Simulation summary

T-phase (P42/nmc) ZrO$_{2}$ (112) film with 8 layers of metal ions and vacuum on both sides, orientation given for a 3.6 × 3.6 × 5.2 Å bulk cell, top and bottom each with 1 × (O exchanged for 2 F) per 37 Å² by r2SCAN+rVV10 (remark: not checked against measurements; it may have no barrier to the lower form; only metastable; the k-mesh can miss a band edge) => ionisation energy (mean of both faces) 8.43 eV, electron affinity (mean of both faces) 4.00 eV, theoretical band gap (counting any surface states) 4.4 eV
slab model of the orthorhombic Pca21 HfO$_{2}$ (101) surface (free-standing, 8 cation layers), c as the polar axis, biaxial strain of +3%, no adsorbates by HSE06 on r2SCAN+rVV10 geometries (remark: this method missed its lab check; it may have no barrier to the lower form; only metastable; the k-mesh can miss a band edge) => ionisation energy (from the bulk band edge, polarization's positive face) 6.50 eV, ionisation energy (from the bulk band edge, polarization's negative face) 8.04 eV
a free-standing (101) film of 8 cation layers cut from polar orthorhombic (Pca21) Hf0.5Zr0.5O2, polar axis c, Hf and Zr in alternate planes, with 1 × (O replaced by N on the positive face and O replaced by F on the negative face) per 37 Å² cell by one-shot HSE06 on r2SCAN+rVV10 orbitals and geometries (remark: this method missed its lab check; the k-mesh can miss a band edge) => ionisation energy (from the bulk band edge, polarization's positive face) 7.56 eV, ionisation energy (from the bulk band edge, polarization's negative face) 8.18 eV